formula; symmetry; case; functional; remark; Fermi contact hyperfine parameter a of ¹¹⁵In [MHz]; ¹¹⁵In anisotropic HF coupling A_aniso (A∥ = A_iso + 2A_aniso) [MHz]
bixbyite diindium trioxide; Ia-3; substitutional tungsten impurity at the indium site complexed with an indium-site vacancy, charge +1, spin 1/2, on the In site with 6 O at a mean 2.18 Å and the In site with 6 O at a mean 2.19 Å, about C1 symmetry, nucleus: In with 6 O at 2.10 to 2.27 Å, 2.22 Å from the atom with the most spin; PBEsol on HSE06 geometries; "this charge is never the stable one; the isotropic part lacks core polarization"; -93.8; -2.37